Calculated properties

Crystal & Space group & System & Theory & Result \\
\hline
TaWB$_{2}$ & Pm, #6 & - & MS-PBEl & density of states within about 0.4 eV of the Fermi level 0.327 states/eV per atom \\
ordered MgSe$_{0.5}$Te$_{0.5}$(11$\bar{2}$0) surface & R$\bar{3}$m, #166 & 6.0 Å thick & GGA-PBEsol & work function 4.55 eV \\
LaAg$_{2}$Sn$_{2}$(100) surface & I4/mmm, #139 & 4.5 Å thick & r²SCAN & mean distance to the nearest neighbour 2.877 Å; distance between the film's outermost nuclei 2.893 Å; shortest distance between two atoms 2.761 Å \\
RbInMo$_{2}$O$_{8}$ & P$\bar{3}$m1, #164 & N substitutional on O (N$_\text{O}$) (1-fold site), 1/24 substitution & DFT-LDA & net spin moment of the cell 1 μB; largest spin moment on one atom 0.738 μB \\